Computed values

Ti2Ag2Cu2AlGa in P-4m2, #115 by DFT-r2SCAN (remark: doubtful: the cell and its end members may not have kept one structure) → excess enthalpy over a mechanical mixture of F-43m TiAgCuAl and F-43m TiAgCuGa -2.476 meV atom⁻¹